Simulation summary

HSE gives N substituting for Si near the interface of nitrided SiO2 with 4H-SiC(11-20) (d = 2.3 Å into 4H-SiC from interface 1) (remark: one site in one model; includes a wider rearrangement of the stack; this method missed its lab check) a transition level above valence band of 4H-SiC (+1/0) of 1.80 eV.
r²SCAN predicts that Si on C's site near the interface of Al2O3 on 4H-SiC(0001) (3.2 Å into the 4H-SiC from interface 2, the C face, (000-1), of 4H-SiC against Al2O3, at a site bonded to 4 Si) (remark: one site in one model; the same calculation in HSE06 missed its lab check) has a transition level above valence band of 4H-SiC (+1/0) of 0.15 eV and a transition level above valence band of 4H-SiC (0/-2) of 1.95 eV.